CaSnS$_{3}$ (#148) was studied in r2SCAN meta-GGA, where its static dielectric constant equals 13.4.

Within r²SCAN+U and HSE06, SrWF$_{5}$ (#15) is found to have a static dielectric constant of 4.9.

Within r2SCAN meta-GGA, Ag2HfF6 (P-62m) is found to have a static dielectric constant of 9.4.

Within r2SCAN meta-GGA, Ba2YScO5 (Cmc21) is found to have a static dielectric constant of 18.8.

CaAgRhF6 (P42nm) was studied in r2SCAN meta-GGA (remark: has imaginary modes), where its static dielectric constant equals 5.9.

BaGa$_{4}$O$_{7}$ (#31) was studied in r2SCAN meta-GGA, where its static dielectric constant equals 12.7.

Mg2SbO2(AsO4) (Cmcm) was studied in r2SCAN meta-GGA, where its static dielectric constant equals 13.7.

Ca2TaVO6 (P21/c) was studied in r²SCAN+U and HSE06, where its static dielectric constant equals 23.5.

Ba$_{3}$Nb$_{2}$VO$_{9}$ (#164) was studied in r²SCAN+U and HSE06, where its static dielectric constant equals 26.9.

CuVO$_{3}$F (#2) was studied in r²SCAN and HSE06, where its static dielectric constant equals 21.1.

Within r²SCAN and r²SCAN+rVV10, SnS$_{2}$ (#166) is found to have a static dielectric constant of 11.1. As measured, SnS2 (P-3m1) has a static permittivity of 6.2 (along c, infrared reflectivity).

Within r²SCAN and r²SCAN+rVV10, W$_{2}$MoSe$_{6}$ (#187) is found to have a static dielectric constant of 11.7.

ZrSn$_{2}$O$_{6}$ (#162) was studied in r2SCAN meta-GGA, where its static dielectric constant equals 17.9.

Within r²SCAN and PBEsol+U, agmantinite (Ag$_{2}$MnSnS$_{4}$) is found to have a static dielectric constant of 10.0.

FeIn$_{2}$SbO$_{7}$ (#74) was studied in r²SCAN+U and HSE06, where its static dielectric constant equals 26.7.

α-KLuW$_{2}$O$_{8}$ was studied in r2SCAN meta-GGA, where its static dielectric constant equals 13.0.